Simulation summary

At the HSE06 level, CuZn$_{2}$SeO$_{6}$ (space group #15) shows a highest Cu on-site moment magnitude within atom-centered spheres of 0.76 Bohr magnetons.